{"compound": "Ta10Ir3Si3N2", "space_group": "P-62m", "method": "DFT-r2SCAN", "magnetic moment per atom [Bohr magnetons per atom]": 0.0}
{"compound": "AgIn", "space_group": "Pnma", "method": "DFT-r2SCAN", "magnetic moment per atom [Bohr magnetons per atom]": 0.0}
{"compound": "CsRhSn2S6", "space_group": "C2/m", "method": "DFT-PBE", "magnetic moment per atom [Bohr magnetons per atom]": 0.0}
{"compound": "Mo2O3", "space_group": "Fddd", "method": "r2SCAN+U", "magnetic moment per atom [Bohr magnetons per atom]": 0.0}
{"compound": "Na2ZnSiO4", "space_group": "I-42m", "method": "DFT-r2SCAN", "magnetic moment per atom [Bohr magnetons per atom]": 0.0}
{"compound": "Sr13Cu2S5", "space_group": "P3m1", "method": "DFT-r2SCAN", "magnetic moment per atom [Bohr magnetons per atom]": 0.0}
{"compound": "Ti3IrH4", "space_group": "R32", "method": "DFT-r2SCAN", "magnetic moment per atom [Bohr magnetons per atom]": 0.0}
{"compound": "NaCuAl2Te4", "space_group": "I-42m", "method": "HSEsol", "magnetic moment per atom [Bohr magnetons per atom]": 0.0}
{"compound": "Mn3GaO6", "space_group": "Ia-3", "method": "r2SCAN+U", "magnetic moment per atom [Bohr magnetons per atom]": 0.0}
{"compound": "K2CuAuBr6", "space_group": "P2_1", "method": "r2SCAN+rVV10", "magnetic moment per atom [Bohr magnetons per atom]": 0.0}
{"compound": "SrCdBi2", "space_group": "I4/mmm", "method": "DFT-r2SCAN", "magnetic moment per atom [Bohr magnetons per atom]": 0.0}
{"compound": "RbSrBi", "space_group": "P6_3/mmc", "method": "DFT-r2SCAN", "magnetic moment per atom [Bohr magnetons per atom]": 0.0}